First-principles data

Sc₂Co₂RuIr (No. 12) by MACE-MPA-0 (machine-learned potential) -> bulk elastic modulus 162 GPa
BaCuO₄ (No. 2) by DFT-PBEsol -> bulk elastic modulus 54 GPa
MnPtH6 (R-3) by DFT-PBEsol -> bulk elastic modulus 40 GPa
Cs₃Rb₃H₃BrCl₂ (No. 8) by DFT-PBEsol -> bulk elastic modulus 12 GPa
ordered Mg₀.₄Zn₀.₆Se₀.₆Te₀.₄ (No. 160) by DFT-PBEsol -> bulk elastic modulus 50 GPa
CuHg₂GaTe₄ (No. 82) by PET-OMat-S (machine-learned potential) -> bulk elastic modulus 40 GPa
ScPd₂Al₃ (No. 191) by PET-OMat-S (machine-learned potential) -> bulk elastic modulus 117 GPa
NbMoPt₄ (No. 47) by DFT-PBEsol -> bulk elastic modulus 289 GPa
ordered BaMg₀.₅Cd₀.₅Zn₂Au₂ (No. 12) by PET-OMat-S (machine-learned potential) -> bulk elastic modulus 54 GPa
half-Heusler LiAlSn by AM05 -> bulk elastic modulus 46 GPa
ordered W₀.₅Mo₀.₅SiC₂ (No. 156) by PET-OMat-S (machine-learned potential) -> bulk elastic modulus 214 GPa
Co4HfTaSi4 (Cmmm) by MACE-MPA-0 (machine-learned potential) -> bulk elastic modulus 205 GPa
Gd₃CuO₆ (No. 2) by DFT-PBEsol -> bulk elastic modulus 135 GPa
CsAgI₂ (No. 129) by PET-MAD-S 1.6 (machine-learned potential) -> bulk elastic modulus 12 GPa
Mg2PtZn3 (R-3m) by DFT-PBEsol -> bulk elastic modulus 104 GPa
PbSn4S5 (R-3m) by DFT-PBEsol -> bulk elastic modulus 61 GPa
TaSb₂N₃ (No. 123) by DFT-r2SCAN -> bulk elastic modulus 148 GPa
Ga₂Te₅ (No. 36) by PET-OMat-S+D3(BJ) (machine-learned potential) -> bulk elastic modulus 22 GPa
Rb6ICl5 (P-62m) by DFT-PBEsol -> bulk elastic modulus 14 GPa
BaMgS₂ (No. 62) by DFT-PBEsol -> bulk elastic modulus 33 GPa
AgZnVS₃O (No. 1) by DFT-PBEsol -> bulk elastic modulus 21 GPa
CaIrSn (No. 129) by MACE-MPA-0 (machine-learned potential) -> bulk elastic modulus 50 GPa
Sc₂InN (No. 194) by PET-OMat-S (machine-learned potential) -> bulk elastic modulus 85 GPa
ThOHF (R-3m) by SevenNet-0+D3(BJ) (machine-learned potential) -> bulk elastic modulus 56 GPa
Mg₄IrAgSn₂ (No. 187) by DFT-PBEsol -> bulk elastic modulus 79 GPa
Ba₄LiZn (No. 123) by DFT-HSE06 -> bulk elastic modulus 11 GPa
ordered In₀.₇₅Al₀.₂₅As₀.₂₅Sb₀.₇₅ (No. 8) by DFT-PBEsol -> bulk elastic modulus 48 GPa
Mg₃ZrIr₄ (No. 229) by PET-OMat-S (machine-learned potential) -> bulk elastic modulus 160 GPa
ordered Hf₀.₅Zr₀.₅PtS₃Se (No. 8) by HSE06+D3(BJ) -> bulk elastic modulus 53 GPa
Mg4LaZn (P4/mmm) by MACE-MPA-0 (machine-learned potential) -> bulk elastic modulus 38 GPa
AgZnInS3 (Cm) by PET-OMAD-S (machine-learned potential) -> bulk elastic modulus 65 GPa
ordered GeSe₀.₇₅S₀.₂₅ (No. 8) by DFT-r2SCAN -> bulk elastic modulus 15 GPa